Calculated properties

amorphous InGaZnO4, O atom (bonded to 2 Ga and 1 Zn; to 2 Ga and 2 Zn without the defect; 3.68 Å from the defect) at an O vacancy (charge 0; the missing O was bonded to 2 In, 1 Ga and 1 Zn; nearest metals In at 2.1 Å, Zn at 2.2 Å, In at 2.3 Å, Ga at 2.4 Å and Zn at 3.3 Å) | LAK on r2SCAN geometries (remark: such values missed their lab check; a learned potential made the glass) | quadrupole coupling C_Q of ¹⁷O 4.81 MHz